Simulation summary

| crystal | case | functional | remark | ΔV_vac relative to the unmodified surface, referenced to the bulk-like potential in the slab interior [eV] |
|---|---|---|---|---|
| Cl-exchanged Si(111):H (one H per top Si atom) with 0.9 H per nm² converted to Cl | 1.15 nm^2 surface supercell | r2SCAN+rVV10 | this method missed its lab check on level shifts | 0.21 |